Computed values

| crystal | symmetry | case | method | result |
|---|---|---|---|---|
| indium gallium zinc oxide (InGaZnO4) | P2/m | vanadium substituting for Ga, Ga and Zn ordered in rows, charge +2 | r2SCAN | q_Bader(In) for one atom 3.6 Å from the defect center 1.95 e; q_Bader(O) for one atom 3.9 Å from the defect center -1.29 e |
| cubic diindium trioxide | - | P substituting for In, charge +2, on the In site with 6 O at 2.13 to 2.23 Å | r2SCAN | mean Bader charge per atom for 2 In atoms lying 3.8 Å from the defect center 1.91 e; mean Bader charge per atom for 2 O atoms lying 4.3 Å from the defect center -1.26 e |